Computed values

gas-phase dissociative ionization e⁻ + CuCl(thf) → CuCl + THF⁺ + 2 e⁻, thf: tetrahydrofuran
functional: PBE0-D3(BJ)//ωB97X-D3(BJ)
remark: not checked against measurements
0 K thermochemical threshold energy: 10.46 eV

gas-phase ion-pair formation e⁻ + SnCl2(NCMe) → SnCl2⁻ + MeCN⁺ + e⁻, NCMe: acetonitrile
functional: ωB97M-V//ωB97X-D3(BJ)
remark: not checked against measurements
0 K thermochemical threshold energy: 10.89 eV

the gas-phase dissociative ionization e⁻ + SbCl2 → SbCl⁺ + Cl + 2 e⁻
functional: PBE0-D3(BJ)//ωB97X-D3(BJ)
remark: not checked against measurements
0 K thermochemical threshold energy: 11.66 eV

the gas-phase dissociative electron attachment e⁻ + HfCp2(NH2)2 → HfCp(NH2)2 + Cp⁻
functional: ωB97M-V//ωB97X-D3(BJ)
remark: not checked against measurements
0 K thermochemical threshold energy: 2.25 eV

the gas-phase ion-pair formation e⁻ + BBr2(SH) → BBr2⁺ + SH⁻ + e⁻
functional: PBE0-D3(BJ)//ωB97X-D3(BJ)
remark: not checked against measurements
0 K thermochemical threshold energy: 9.42 eV

gas-phase dissociative ionization e⁻ + AlH3(NHMe2) → AlH3⁺ + HNMe2 + 2 e⁻
functional: PBE0-D3(BJ)//ωB97X-D3(BJ)
remark: not checked against measurements
0 K thermochemical threshold energy: 11.59 eV

gas-phase electron-impact dissociative ionization Ca(OH)2 + e⁻ → OH⁺ + Ca(OH) + 2e⁻
functional: CCSD(T)//ωB97X-D3(BJ)
remark: not checked against measurements
0 K thermochemical threshold energy: 17.69 eV

the gas-phase dissociative ionization e⁻ + [TaCl5]2 → TaCl5⁺ + TaCl5 + 2 e⁻
functional: ωB97M-V//ωB97X-D3(BJ)
remark: not checked against measurements
0 K thermochemical threshold energy: 11.05 eV

dissociative electron ionisation of an isolated NbS2 molecule giving neutral NbS, S⁺ and 2 outgoing electrons
functional: ωB97M-V//ωB97X-D3(BJ)
remark: not checked against measurements
0 K thermochemical threshold energy: 15.26 eV

gas-phase negative ion formation via e⁻ + C3H6 → CH3CCH2 + H⁻, parent molecule: propene
functional: r2SCAN-D4//ωB97X-D3(BJ)
remark: not checked against measurements
0 K thermochemical threshold energy: 3.62 eV

electron-induced dipolar dissociation of gaseous TaF2 into F⁻ and TaF⁺
functional: PBE0-D3(BJ)//ωB97X-D3(BJ)
remark: not checked against measurements; a ground state's spin is unsure
0 K thermochemical threshold energy: 10.88 eV

ion-pair production in the gas phase (e + BCl(OH) → BCl⁺ + OH⁻ + e)
functional: r2SCAN-D4//ωB97X-D3(BJ)
remark: not checked against measurements
0 K thermochemical threshold energy: 12.85 eV

gas-phase dissociative electron attachment e⁻ + AlCl(NMe3) → AlCl⁻ + NMe3
functional: r2SCAN-D4//ωB97X-D3(BJ)
remark: not checked against measurements
0 K thermochemical threshold energy: 0.34 eV

gas-phase dissociative ionization e⁻ + BHMe2 → BMe2 + H⁺ + 2 e⁻
functional: ωB97M-V//ωB97X-D3(BJ)
remark: not checked against measurements
0 K thermochemical threshold energy: 17.91 eV

the gas-phase dissociative electron attachment e⁻ + CF3CH2OH → CF3⁻ + CH2OH, parent molecule: 2,2,2-trifluoroethanol
functional: PBE0-D3(BJ)//ωB97X-D3(BJ)
remark: not checked against measurements
0 K thermochemical threshold energy: 2.39 eV

the gas-phase dissociative ionization e⁻ + ClO3F → ClO3⁺ + F + 2 e⁻
functional: CCSD(T)//ωB97X-D3(BJ)
remark: not checked against measurements
0 K thermochemical threshold energy: 13.62 eV

reaction Sn(NH2)(g) + e⁻ → Sn⁻(g) + NH2(g)
functional: CCSD(T)//ωB97X-D3(BJ)
remark: not checked against measurements
0 K thermochemical threshold energy: 1.77 eV

gas-phase electron-impact dissociative ionization SnF2(OH) + e⁻ → OH⁺ + SnF2 + 2e⁻
functional: CCSD(T)//ωB97X-D3(BJ)
remark: not checked against measurements
0 K thermochemical threshold energy: 14.51 eV

gas-phase DEA reaction HfF4(CO) + e⁻ → HfF3(CO)⁻ + F
functional: r2SCAN-D4//ωB97X-D3(BJ)
remark: not checked against measurements
0 K thermochemical threshold energy: 4.73 eV

gas-phase negative ion formation via e⁻ + SnOCl → SnCl + O⁻
functional: ωB97M-V//ωB97X-D3(BJ)
remark: not checked against measurements
0 K thermochemical threshold energy: 1.90 eV

gas-phase dissociative electron attachment e⁻ + SiMe2F(NHSiMe3) → SiMe2F⁻ + NHSiMe3
functional: r2SCAN-D4//ωB97X-D3(BJ)
remark: not checked against measurements
0 K thermochemical threshold energy: 3.88 eV

the gas-phase dissociative electron attachment e⁻ + Au(CNMe) → Au + CNMe⁻ (as loosely held pieces), CNMe: methyl isocyanide
functional: ωB97M-V//ωB97X-D3(BJ)
remark: not checked against measurements
0 K thermochemical threshold energy: 1.08 eV

the gas-phase dissociative electron attachment e⁻ + tBuSH → tBu⁻ + SH, parent molecule: tert-butanethiol
functional: CCSD(T)//ωB97X-D3(BJ)
remark: not checked against measurements
0 K thermochemical threshold energy: 3.09 eV

gas-phase dissociative electron attachment e⁻ + n-Si4H10 → Si2H5⁻ + Si2H5, parent molecule: tetrasilane
functional: ωB97M-V//ωB97X-D3(BJ)
remark: not checked against measurements
0 K thermochemical threshold energy: 1.29 eV

gas-phase negative ion formation via e⁻ + InHI2 → InI2 + H⁻
functional: r2SCAN-D4//ωB97X-D3(BJ)
remark: not checked against measurements
0 K thermochemical threshold energy: 1.88 eV

gas-phase dissociative electron attachment e⁻ + PPhCl2 → PPhCl + Cl⁻
functional: r2SCAN-D4//ωB97X-D3(BJ)
remark: not checked against measurements
0 K thermochemical threshold energy: -0.38 eV

gas-phase dissociative electron attachment e⁻ + Ru(CO)3(NCMe) → Ru(CO)2(NCMe)⁻ + CO, NCMe: acetonitrile
functional: B2GP-PLYP-D3(BJ)//ωB97X-D3(BJ)
remark: not checked against measurements
0 K thermochemical threshold energy: 0.80 eV

gas-phase dissociative ionization e⁻ + SiH3(iBu) → SiH2(iBu) + H⁺ + 2 e⁻
functional: B2GP-PLYP-D3(BJ)//ωB97X-D3(BJ)
remark: not checked against measurements
0 K thermochemical threshold energy: 17.40 eV

ion-pair production in the gas phase (e + BCl2(NSi2H6) → BCl2⁺ + NSi2H6⁻ + e)
functional: B2GP-PLYP-D3(BJ)//ωB97X-D3(BJ)
remark: not checked against measurements
0 K thermochemical threshold energy: 10.22 eV

electron-induced dipolar dissociation of gaseous SiFCl2 into Cl⁻ and SiFCl⁺
functional: r2SCAN-D4//ωB97X-D3(BJ)
remark: not checked against measurements
0 K thermochemical threshold energy: 9.32 eV

gas-phase dissociative electron attachment e⁻ + InH(NMe2)2 → In(NMe2)2 + H⁻
functional: ωB97M-V//ωB97X-D3(BJ)
remark: not checked against measurements
0 K thermochemical threshold energy: 2.26 eV

gas-phase dissociative electron attachment e⁻ + TiCl3(OiPr) → TiCl2(OiPr) + Cl⁻
functional: PBE0-D3(BJ)//ωB97X-D3(BJ)
remark: not checked against measurements
0 K thermochemical threshold energy: 0.45 eV